First-principles data

Li4S4Ti (space group #121) / a fit to the RPA's screening (on r2SCAN's bands) / screening parameter μ: 1.17 Å⁻¹
TaMo2Be2 (space group P4/mbm) / r2SCAN, from the Fermi surface / mean plasma frequency: 4.10 eV
NiO9S3(001) slab (space group #9) / r2SCAN+U (remark: may be polar) / surface energy per unit area: 0.37 J/m^2
C2GaTiV2 (space group #194) / phonons alone in r2SCAN, at 300 K / electronic mean free path ℓ at T = 300 K from r²SCAN, with any spin–orbit coupling correction included: 8.2 nm / phonon-limited electrical resistivity at 300 K (r2SCAN, including any spin-orbit correction): 22.94 μΩ cm
As4Ba2Fe2O11 (space group #140) / r2SCAN+U / formation energy per atom: -1.99 eV/atom
MgPd (space group #123) / anisotropic Eliashberg theory in r2SCAN / Tc within anisotropic Migdal-Eliashberg theory at the r2SCAN level: 0.0 K
As3NSn2Zn2 (space group #5) / hybrid DFT (HSE06) / calculated smallest direct gap: 0.27 eV
Cu4InLu (space group #216) / G0W0 from r2SCAN / G0W0 electron lifetime at 2 eV: 19.2 fs / λ_IMFP of electrons at an energy of 2 eV (G0W0): 7.2 nm / λ_IMFP of electrons at an energy of 5 eV (G0W0): 1.78 nm / G0W0 hole lifetime at 2 eV: 22.1 fs / G0W0 hole inelastic mean free path at 2 eV: 4.4 nm